Simulation summary

[r²SCAN+rVV10] clean W(110) surface, reaction imidazole → N2C3H3* + H* (by N-H scission), 1.13 nm² supercell: Bader charge of the reacting W atom at the transition state = 0.30 e, Bader charge of the reacting N atom at the transition state = -1.06 e, Bader charge of the reacting H atom at the transition state = 0.07 e